First-principles data

- hydrolysis of the Si–Ge bond in the SiGe cluster model Si(GeH₃)(OH)F-GeH₃ by H2O in aqueous solution, 3 further explicit waters, in pure water, associative path: PBE0-D3(BJ)/SMD//B3LYP-D4 (remark: this method missed its lab check) Gibbs free energy of association of the separated reactants into the reactant complex at 25 °C 6.7 kJ mol⁻¹, Gibbs free energy of the first transition state (Si-O bond formation and 2 H transfers) relative to the separated reactants at 25 °C 53.7 kJ mol⁻¹, relative Gibbs energy of intermediate 1 (adduct, 25 °C, separated reactants = 0) 55.4 kJ mol⁻¹, G(TS2) − G(separated reactants) for the Si–Ge bond-breaking step at 25 °C 66.0 kJ mol⁻¹, ΔG of the second intermediate vs. separated reactants (bond broken, new group bound to the center, 25 °C) 42.9 kJ mol⁻¹, Gibbs free energy of TS3 (2 H transfers) relative to the separated reactants at 25 °C 43.1 kJ mol⁻¹
- reaction of F⁻ and NH₄⁺ with GeH(OH)₂-GeH₃ in water breaking the Ge-Ge bond (cluster model of Ge), 3 further explicit waters, etchant at 1 mol/L, its parts already together, direct path with no adduct: ωB97M-V/C-PCM//B3LYP-D4 (remark: this method missed its lab check) Gibbs free energy of association of the separated reactants into the reactant complex at 25 °C 16.8 kJ mol⁻¹, ΔG(TS1) vs. separated reactants (Ge-F forms, Ge-Ge breaks, 25 °C) 105.4 kJ mol⁻¹, Gibbs free energy of the intermediate (bond cleaved, new group on the central atom) relative to the separated reactants at 25 °C 102.0 kJ mol⁻¹, relative free energy of the second transition structure (H transfer) at 25 °C, with the sum of the isolated reactants set to zero 114.4 kJ mol⁻¹, product-complex free energy at 25 °C, referenced to the free reactants 7.9 kJ mol⁻¹
- the aqueous cleavage of the Si-Ge bond of Si(GeH3)(OH)F-GeH3 (a cluster model of SiGe) by F⁻, 3 further explicit waters, etchant at 1 mol/L, associative path: ωB97M-V/C-PCM//B3LYP-D4 (remark: this method missed its lab check) Gibbs free energy of association of the separated reactants into the reactant complex at 25 °C 17.6 kJ mol⁻¹, relative Gibbs energy of intermediate 1 (adduct, 25 °C, separated reactants = 0) -7.3 kJ mol⁻¹, G(TS2) − G(separated reactants) for the Si–Ge bond-breaking step at 25 °C 15.1 kJ mol⁻¹, ΔG of the second intermediate vs. separated reactants (bond broken, new group bound to the center, 25 °C) 2.8 kJ mol⁻¹, ΔG(TS3, H transfer) vs. separated reactants at 25 °C 5.4 kJ mol⁻¹, product-complex free energy at 25 °C, referenced to the free reactants -98.9 kJ mol⁻¹
- the aqueous cleavage of the Si-N bond of Si(OH)F2-NHSiH3 (a cluster model of silicon nitride) by two HF, 3 further explicit waters, etchant at 1 mol/L, its parts already together, associative path: DLPNO-CCSD(T)/CBS//B3LYP-D4 plus ωB97M-V/SMD solvation (remark: this method missed its lab check) Gibbs free energy of association of the separated reactants into the reactant complex at 25 °C 32.2 kJ mol⁻¹, ΔG at 25 °C from the separated reactants to the first transition state (Si–F bond formation with hydrogen transfer) 50.3 kJ mol⁻¹, relative Gibbs energy of intermediate 1 (adduct, 25 °C, separated reactants = 0) 19.6 kJ mol⁻¹, relative free energy of the second transition structure (H transfer) at 25 °C, with the sum of the isolated reactants set to zero 22.6 kJ mol⁻¹, relative Gibbs energy of the adduct INT2 (25 °C, separated reactants as zero) -12.7 kJ mol⁻¹, product-complex free energy at 25 °C, referenced to the free reactants -68.8 kJ mol⁻¹